Crystal; Symmetry; System; Method; Remark; Shortest I–Si interatomic distance [Å]; Radial force constant of the shortest I–Si pair [eV/Å²]; I–Si distance (2nd to 4th nearest Si atoms) [Å]; Radial force constant kr between I and each of the 2nd to 4th closest neighbouring Si atoms [eV/Å²]
diamond cubic elemental silicon; Fd-3m; substitutional iodine, charge state +1; DFT-r2SCAN; rough, as its electronic state depends on the k-points; 2.76; 1.2; 2.84; 0.6